Computed values

With LDA+SOC, we obtain for a nanosheet of 3R-WS₂ (R3m) (2-layer slab) (remark: doubtful) a conduction band minimum below the vacuum level of 4.2 eV. Calculations on the (100) surface of InGa2As3 (I-4m2) (6.2 Å film) with PBE yield a conduction band minimum below the vacuum level of 4.6 eV. Calculations on a nanosheet of 3R-ZrCl₂ (5-layer slab) with PBE+rVV10L (remark: doubtful) yield a conduction band minimum below the vacuum level of 3.1 eV. With PBE, we obtain for AlGaN₂ (100) (P-4m2) (14.1 Å thick layer) a conduction band minimum below the vacuum level of 3.5 eV. With HSE06@PBE, we obtain for a (110)-oriented surface of orthorhombic tridymite (SiO₂) (C222₁) (4.4 Å thick layer) a conduction band minimum below the vacuum level of 2.5 eV. As measured, SiO2 (amorphous) has an electron affinity of 0.9 eV (298 K). With PBEsol, we obtain for Sc₂CSe (11-20) (R-3m) (3.5 Å thick layer) a conduction band minimum below the vacuum level of 2.8 eV. Calculations on the (11-20) surface of CsICl2 (R-3m) (12.0 Å film) with PBEsol yield a conduction band minimum below the vacuum level of 3.6 eV. With r²SCAN, we obtain for 2H-AlP (10-10) (13.4 Å thick layer) a conduction band minimum below the vacuum level of 3.8 eV. Calculations on the (010) surface of YCN (C2/m) (3.7 Å film) with HSE06 yield a conduction band minimum below the vacuum level of 3.9 eV. Calculations on the (010) surface of KLaC2O6 (Cm) (10.4 Å film) with PBEsol yield a conduction band minimum below the vacuum level of 2.1 eV. Calculations on Ca₂NI (11-20) (R-3m) (3.8 Å thick layer) with PBE yield a conduction band minimum below the vacuum level of 2.0 eV. With PBE+D3, we obtain for Al₄P₃As (11-20) (R3m) (9.8 Å thick layer) a conduction band minimum below the vacuum level of 4.6 eV.